Computed values

- triclinic InGa₃Se₄Te₄ in P1, #1: r²SCAN conduction-band effective mass 0.25 m_0
- SiP in R3m, sheet, 4 layers: HSE06+D3 conduction-band effective mass 0.24 m_0
- monoclinic K₄InBr₂Cl₃ in C2/m, #12: r2SCAN+D3(BJ) (remark: doubtful) conduction-band effective mass 0.69 m_0
- BaPdO3 in C2/m: MS0 (remark: doubtful) conduction-band effective mass 1.21 m_0
- rhombohedral Al₆AsP₅ in R3, #146: TASK conduction-band effective mass 0.32 m_0
- tetragonal Cs₂HgSnTe₄ in I4̄2m, #121: r2SCAN+D3(BJ) conduction-band effective mass 0.33 m_0
- monoclinic ordered GaSe₀.₇₅S₀.₂₅ in Cm, #8, two-dimensional (2D) nanosheet, 2 layers: r2SCAN+D3(BJ) (remark: doubtful) conduction-band effective mass 0.33 m_0
- SrCaPb4Sn2Te8 in I4/mmm: GGA-PBEsol conduction-band effective mass 0.13 m_0
- rhombohedral MgAl₂Se₄ in R3̄m, #166, two-dimensional (2D) nanosheet, 1 layer: r2SCAN+D3(BJ) conduction-band effective mass 0.19 m_0
- Al4Si4TeSe3 in Pm: mTASK (remark: doubtful) conduction-band effective mass 0.60 m_0
- Na3BrI2 in I4/mmm: r2SCAN+D3(BJ) conduction-band effective mass 0.31 m_0
- monoclinic BeCu₂GeS₄ in C2, #5: PBEsol+U (remark: doubtful) conduction-band effective mass 0.39 m_0
- SrTlO2Br in P21/m: GGA-PBEsol conduction-band effective mass 0.52 m_0
- BiSb7O14 in P1: r²SCAN conduction-band effective mass 0.86 m_0
- MgWO4 in C2/c, sheet, 2 layers: r2SCAN+D3(BJ) conduction-band effective mass 2.08 m_0
- CsTaCl6 in C2/m: GGA-PBEsol conduction-band effective mass 1.51 m_0
- rhombohedral La₄Cs₄Se₃STe₄ in R3m, #160: r2SCAN+D4 conduction-band effective mass 0.58 m_0
- ScIn2N3 in P3m1: GGA-PBEsol conduction-band effective mass 0.13 m_0
- monoclinic Ag₂SiTe₃ in P2₁/c, #14: r²SCAN conduction-band effective mass 0.49 m_0
- triclinic Li₂AlGaTeSe₃ in P1, #1: MS1 conduction-band effective mass 0.36 m_0
- trigonal RbMgRhCl₆ in P312, #149: HSE (remark: doubtful) conduction-band effective mass 5.43 m_0
- triclinic GaPTe₂Se₂ in P1, #1: GGA-PBEsol conduction-band effective mass 0.64 m_0
- monoclinic Bi₃SbS₂Te₄ in Pm, #6: TASK conduction-band effective mass 0.28 m_0
- monoclinic InSb₃SeSTe₄ in Pm, #6: HLE17 conduction-band effective mass 0.46 m_0